Simulation summary

rock-salt LiI, +1.5% (001) biaxial strain, out-of-plane dimension fixed; DFT-PBE; hole mass (harmonic mean over directions) 0.826 m_e
rock-salt SrS in Fm3̄m, No. 225, +1.2% uniaxial strain parallel to [111]; DFT-r2SCAN; hole mass (harmonic mean over directions) 0.547 m_e
cubic ZnS, +3% [001] uniaxial strain, lateral dimensions fixed; DFT-PBEsol; hole mass (harmonic mean over directions) 0.359 m_e; energy relative to the unstrained cell 5.197 meV/atom; uniaxial stress, positive in tension 3.108 GPa [lab value: unstrained ZnS (zincblende, F-43m): hole mass 0.59 m_e (300 K)]
AlGa₂N₃ in Imm2, No. 44; DFT-PBEsol; hole mass (harmonic mean over directions) 0.470 m_e
C in Fd-3m, +1.6% biaxial strain in the (001) plane, other dimensions held; DFT-PBE; hole mass (harmonic mean over directions) 0.338 m_e; energy relative to the unstrained cell 10.35 meV/atom; mean in-plane stress, positive in tension 17.59 GPa [lab value: C (diamond, Fd-3m): hole mass 1.1 m_e (single crystal, 1e+16 carriers per cm³, 300 K, type IIb, p-type, optical)]
ScInN2 in P4/nmm, 2 + 2 superlattice; DFT-PBE; hole mass (harmonic mean over directions) 0.516 m_e
wurtzite MgSe in P63mc, +2% biaxial strain in the (0001) plane; DFT-PBEsol; hole mass (harmonic mean over directions) 0.453 m_e; energy relative to the unstrained cell 4.479 meV/atom; mean in-plane stress, positive in tension 1.362 GPa
CuAu-I Ga₀.₅Al₀.₅As, +1.6% uniaxial strain parallel to [001]; DFT-PBEsol; hole mass (harmonic mean over directions) 0.144 m_e; shear modulus (Hill average) 41.03 GPa; Young's modulus (Hill average) 102.7 GPa; elastic constant C11 133.3 GPa; elastic constant C12 24.46 GPa